Computed values

| crystal | space group | case | theory | volume per atom [Å3/atom] |
|---|---|---|---|---|
| Al2NP | #156 | +1.2% biaxial strain in the (0001) plane | GGA-PBEsol | 15.2 |
| FeBiSc2O6 | #146 | +1.5% biaxial strain in the (11-20) plane | GGA-PBEsol | 12.3 |